Calculated properties

DFT-HSE06 predicts that antifluorite lithium oxide (-4.5% biaxial strain in the (110) plane, other dimensions held) has a calculated smallest direct gap of 7.816 eV.